First-principles data

Crystal & Symmetry & Method & avg. interlayer spacing [Å] \\
\hline
BiSbS3 & Cm & PBE+D3(BJ) & 8.841 \\
BiSbSeTe2 & P2/m & r2SCAN+D3(BJ) & 10.29 \\
In$_2$TeSe & Cm & PBE+D3(BJ) & 8.555 \\
Bi2Sb2S3Te3 & C2/m & PBE+D3(BJ) & 9.786 \\
Ga3Se2S & Cm & PBE+D3(BJ) & 7.890 \\
HfZrVTe6 & Cm & PBE+D3(BJ) & 6.530 \\
SnSSe & Cm & PBE+D3(BJ) & 5.911 \\
HfSnS$_2$Se$_2$ & Cm & PBE+D3(BJ) & 5.975 \\
W$_4$MoS$_{10}$ & Cm & PBE+D3(BJ) & 6.032 \\
In₃TeSeS & Cm, #8 & PBE+D3(BJ) & 8.486 \\
YVS$_6$ & Pm & rev-vdW-DF2 & 9.156 \\
WMoS$_4$ & C2/m & PBE+D3(BJ) & 6.047 \\
ZrPtS$_2$Te$_2$ & Pm & rev-vdW-DF2 & 6.169 \\
Cd$_3$ZnCl$_8$ & C2/m & PBE+D3(BJ) & 5.866 \\
Ta2PdS6 & C2/m & rev-vdW-DF2 & 5.829 \\
Sb$_4$S$_3$Te$_3$ & Cm & PBE+D3(BJ) & 9.720 \\